Simulation summary

strontium yttrium nickel phosphide (SrYNi2P2) (P63/mmc, No. 194) was studied in DFT (r2SCAN), where its volume per atom equals 18 Å^3/atom.

Within optB86b-vdW, GeTaS2 (P63/mmc, No. 194) is found to have a volume per atom of 19 Å^3/atom.

Within DFT-PBEsol, CaSbTe2 (P4/mmm) is found to have a volume per atom of 31 Å^3/atom.

Within r2SCAN+rVV10, Bi2ThO3S2 (P4/nmm, No. 129) is found to have a volume per atom of 19 Å^3/atom.